Relaxed structures from a DFT study of the reaction F* + H* → HF(g) (recombinative desorption) at the two atoms of one dimer (Ge-F and Ge-H) on otherwise Cl-covered Si(001)-2×1

They can include metastable forms, forms that only their symmetry keeps from distorting, and reference structures, such as a clean host or a free molecule. Many lattices were held, and may come from another functional. Learned potentials proposed many of the starting structures, and made any amorphous part.

A slab (14 Cl, 1 F, 2 Ge, 33 H and 110 Si atoms), relaxed in r2SCAN+rVV10 with the first 64 atoms held:
160
Lattice="15.3748 0 0 0 15.3748 0 0 0 25" pbc="T T F"
H 1.922 0.789 6
H 5.766 0.789 6
H 9.609 0.789 6
H 13.453 0.789 6
H 1.922 3.055 6
H 5.766 3.055 6
H 9.609 3.055 6
H 13.453 3.055 6
H 1.922 4.633 6
H 5.766 4.633 6
H 9.609 4.633 6
H 13.453 4.633 6
H 1.922 6.899 6
H 5.766 6.899 6
H 9.609 6.899 6
H 13.453 6.899 6
H 1.922 8.476 6
H 5.766 8.476 6
H 9.609 8.476 6
H 13.453 8.476 6
H 1.922 10.742 6
H 5.766 10.742 6
H 9.609 10.742 6
H 13.453 10.742 6
H 1.922 12.32 6
H 5.766 12.32 6
H 9.609 12.32 6
H 13.453 12.32 6
H 1.922 14.586 6
H 5.766 14.586 6
H 9.609 14.586 6
H 13.453 14.586 6
Si 1.922 1.922 6.968
Si 5.766 1.922 6.968
Si 9.609 1.922 6.968
Si 13.453 1.922 6.968
Si 1.922 5.766 6.968
Si 5.766 5.766 6.968
Si 9.609 5.766 6.968
Si 13.453 5.766 6.968
Si 1.922 9.609 6.968
Si 5.766 9.609 6.968
Si 9.609 9.609 6.968
Si 13.453 9.609 6.968
Si 1.922 13.453 6.968
Si 5.766 13.453 6.968
Si 9.609 13.453 6.968
Si 13.453 13.453 6.968
Si 0 1.922 8.327
Si 3.844 1.922 8.327
Si 7.687 1.922 8.327
Si 11.531 1.922 8.327
Si 0 5.766 8.327
Si 3.844 5.766 8.327
Si 7.687 5.766 8.327
Si 11.531 5.766 8.327
Si 0 9.609 8.327
Si 3.844 9.609 8.327
Si 7.687 9.609 8.327
Si 11.531 9.609 8.327
Si 0 13.453 8.327
Si 3.844 13.453 8.327
Si 7.687 13.453 8.327
Si 11.531 13.453 8.327
Si 3.875 0 9.682
Si 7.658 0 9.683
Si 11.561 0 9.683
Si 15.344 0 9.682
Si 3.874 3.842 9.68
Si 7.657 3.843 9.681
Si 11.562 3.843 9.681
Si 15.344 3.843 9.681
Si 3.876 7.687 9.683
Si 7.659 7.687 9.683
Si 11.56 7.687 9.684
Si 15.343 7.687 9.683
Si 3.874 11.532 9.68
Si 7.657 11.532 9.682
Si 11.562 11.531 9.682
Si 15.344 11.532 9.681
Si 1.922 0 10.958
Si 9.61 0 10.964
Si 1.922 3.843 10.958
Si 9.609 3.844 10.959
Si 1.922 7.687 10.958
Si 9.608 7.688 10.967
Si 1.922 11.531 10.958
Si 9.609 11.531 10.959
Si 5.767 0 11.116
Si 13.453 0 11.115
Si 5.764 3.841 11.112
Si 13.454 3.842 11.113
Si 5.768 7.688 11.117
Si 13.451 7.687 11.117
Si 5.764 11.533 11.112
Si 13.454 11.532 11.114
Si 1.923 1.921 12.278
Si 9.611 1.924 12.284
Si 1.923 5.765 12.277
Si 9.613 5.762 12.284
Si 1.923 9.609 12.278
Si 9.613 9.613 12.284
Si 1.923 13.453 12.278
Si 9.611 13.451 12.284
Si 5.767 1.922 12.512
Si 13.454 1.921 12.511
Si 5.76 5.761 12.508
Si 13.452 5.762 12.51
Si 5.76 9.613 12.508
Si 13.452 9.612 12.51
Si 5.767 13.453 12.512
Si 13.454 13.453 12.511
Si 0.094 1.921 13.758
Si 3.751 1.922 13.759
Si 7.781 1.917 13.764
Si 11.442 1.919 13.764
Si 7.773 5.722 13.752
Si 0.093 5.764 13.755
Si 3.748 5.766 13.761
Si 11.441 5.751 13.762
Si 0.093 9.61 13.755
Si 3.748 9.608 13.762
Si 11.441 9.625 13.762
Si 7.773 9.653 13.753
Si 0.094 13.453 13.758
Si 3.751 13.453 13.759
Si 7.781 13.457 13.764
Si 11.442 13.457 13.764
Si 0.713 0 14.97
Si 3.132 0 14.97
Si 8.401 0 14.972
Si 10.82 0 14.972
Si 0.713 3.844 14.968
Si 3.131 3.843 14.971
Si 8.404 3.827 14.983
Si 10.822 3.837 14.975
Si 0.71 7.687 14.966
Si 3.131 7.687 14.977
Ge 8.401 7.687 14.976
Si 0.713 11.531 14.968
Si 3.131 11.532 14.971
Si 8.405 11.548 14.984
Si 10.823 11.539 14.976
Ge 10.898 7.688 15.054
H 11.436 7.688 16.486
F 7.727 7.683 16.597
Cl 0.008 0 16.902
Cl 3.837 0.001 16.903
Cl 7.696 0 16.905
Cl 11.524 0 16.905
Cl 0.007 3.844 16.901
Cl 3.832 3.841 16.904
Cl 7.702 3.87 16.914
Cl 11.519 3.885 16.913
Cl 3.849 7.687 16.902
Cl 15.342 7.687 16.889
Cl 0.007 11.531 16.902
Cl 3.832 11.534 16.905
Cl 7.702 11.504 16.914
Cl 11.521 11.493 16.913

A slab (14 Cl, 1 F, 2 Ge, 33 H and 110 Si atoms), relaxed in r2SCAN+rVV10 with the first 64 atoms held:
160
Lattice="15.3748 0 0 0 15.3748 0 0 0 25" pbc="T T F"
H 1.922 0.789 6
H 5.766 0.789 6
H 9.609 0.789 6
H 13.453 0.789 6
H 1.922 3.055 6
H 5.766 3.055 6
H 9.609 3.055 6
H 13.453 3.055 6
H 1.922 4.633 6
H 5.766 4.633 6
H 9.609 4.633 6
H 13.453 4.633 6
H 1.922 6.899 6
H 5.766 6.899 6
H 9.609 6.899 6
H 13.453 6.899 6
H 1.922 8.476 6
H 5.766 8.476 6
H 9.609 8.476 6
H 13.453 8.476 6
H 1.922 10.742 6
H 5.766 10.742 6
H 9.609 10.742 6
H 13.453 10.742 6
H 1.922 12.32 6
H 5.766 12.32 6
H 9.609 12.32 6
H 13.453 12.32 6
H 1.922 14.586 6
H 5.766 14.586 6
H 9.609 14.586 6
H 13.453 14.586 6
Si 1.922 1.922 6.968
Si 5.766 1.922 6.968
Si 9.609 1.922 6.968
Si 13.453 1.922 6.968
Si 1.922 5.766 6.968
Si 5.766 5.766 6.968
Si 9.609 5.766 6.968
Si 13.453 5.766 6.968
Si 1.922 9.609 6.968
Si 5.766 9.609 6.968
Si 9.609 9.609 6.968
Si 13.453 9.609 6.968
Si 1.922 13.453 6.968
Si 5.766 13.453 6.968
Si 9.609 13.453 6.968
Si 13.453 13.453 6.968
Si 0 1.922 8.327
Si 3.844 1.922 8.327
Si 7.687 1.922 8.327
Si 11.531 1.922 8.327
Si 0 5.766 8.327
Si 3.844 5.766 8.327
Si 7.687 5.766 8.327
Si 11.531 5.766 8.327
Si 0 9.609 8.327
Si 3.844 9.609 8.327
Si 7.687 9.609 8.327
Si 11.531 9.609 8.327
Si 0 13.453 8.327
Si 3.844 13.453 8.327
Si 7.687 13.453 8.327
Si 11.531 13.453 8.327
Si 3.876 0 9.683
Si 7.658 0 9.683
Si 11.561 0 9.683
Si 15.344 0 9.68
Si 3.872 3.843 9.681
Si 7.657 3.843 9.68
Si 11.564 3.843 9.682
Si 15.34 3.844 9.683
Si 3.872 7.687 9.681
Si 7.664 7.687 9.682
Si 11.565 7.687 9.683
Si 15.34 7.687 9.683
Si 3.873 11.532 9.681
Si 7.657 11.532 9.681
Si 11.564 11.531 9.682
Si 15.339 11.53 9.683
Si 1.922 0 10.958
Si 9.609 0 10.964
Si 1.92 3.844 10.958
Si 9.609 3.842 10.956
Si 1.92 7.687 10.958
Si 9.613 7.687 10.964
Si 1.92 11.531 10.958
Si 9.61 11.532 10.956
Si 5.768 0 11.117
Si 13.454 0 11.113
Si 5.765 3.839 11.111
Si 13.45 3.851 11.121
Si 5.769 7.687 11.107
Si 13.453 7.687 11.122
Si 5.765 11.535 11.111
Si 13.45 11.523 11.121
Si 1.921 1.922 12.277
Si 9.612 1.925 12.282
Si 1.917 5.766 12.278
Si 9.645 5.762 12.282
Si 1.918 9.609 12.278
Si 9.645 9.612 12.283
Si 9.612 13.45 12.282
Si 1.921 13.453 12.277
Si 5.767 1.922 12.514
Si 13.452 1.922 12.507
Si 5.756 5.766 12.499
Si 13.429 5.769 12.526
Si 5.756 9.609 12.5
Si 13.43 9.605 12.526
Si 5.767 13.452 12.514
Si 13.452 13.452 12.507
Si 7.774 5.713 13.733
Si 7.775 9.661 13.734
Si 0.091 1.922 13.757
Si 3.75 1.921 13.757
Si 7.783 1.92 13.765
Si 11.442 1.925 13.761
Si 0.085 5.767 13.755
Si 3.747 5.764 13.758
Si 11.431 5.841 13.807
Si 11.432 9.534 13.809
Si 0.086 9.607 13.755
Si 3.747 9.611 13.759
Si 11.442 13.45 13.761
Si 0.091 13.453 13.757
Si 3.75 13.454 13.757
Si 7.783 13.454 13.766
Ge 8.702 7.687 14.7
Si 0.712 0 14.968
Si 3.131 0 14.969
Si 8.407 0 14.972
Si 10.825 0 14.969
Si 0.709 3.846 14.965
Si 3.127 3.841 14.968
Si 8.433 3.833 14.971
Si 10.85 3.867 14.95
Si 0.712 7.687 14.968
Si 3.134 7.687 14.968
Si 0.709 11.528 14.965
Si 3.127 11.534 14.968
Si 8.434 11.541 14.971
Si 10.85 11.508 14.951
Ge 11.101 7.687 15.414
Cl 0.01 0 16.902
Cl 3.838 0 16.901
Cl 7.7 0 16.907
Cl 11.526 0.001 16.904
Cl 0.011 3.844 16.901
Cl 3.827 3.835 16.904
Cl 7.722 3.909 16.908
Cl 11.527 3.863 16.901
Cl 3.871 7.687 16.894
F 7.805 7.682 16.909
Cl 15.366 7.688 16.898
Cl 0.011 11.531 16.902
Cl 3.826 11.541 16.904
Cl 7.723 11.465 16.908
Cl 11.527 11.513 16.903
H 8.557 7.684 17.459
